First-principles data

DFT (r2SCAN) run on amorphous form of InGaZnO₄, O atom (bonded to 1 In, 1 Ga and 2 Zn; 2.75 Å from the defect) at interstitial H (charge +1; as a hydroxyl; nearest metals Ga at 2.4 Å, Zn at 2.4 Å, Zn at 2.5 Å, Zn at 2.8 Å and Ga at 2.9 Å) (remark: such values missed their lab check; a learned potential made the glass) finished: quadrupole coupling C_Q of ¹⁷O = 2.16 MHz, field-gradient asymmetry η = 0.56
HSE06 on r2SCAN geometries run on amorphous indium gallium zinc oxide with an atomic ratio of In:Ga:Zn = 2:1:1, O atom (bonded to 3 In and 1 Ga; 3.10 Å from the defect) at an O vacancy holding two H (charge +2; as one H on metal and a hydroxyl; the missing O was bonded to 3 In; nearest metals In at 1.9 Å, In at 2.1 Å, In at 2.3 Å, In at 3.1 Å and Ga at 3.3 Å) (remark: such values missed their lab check; a learned potential made the glass) finished: quadrupole coupling C_Q of ¹⁷O = -1.56 MHz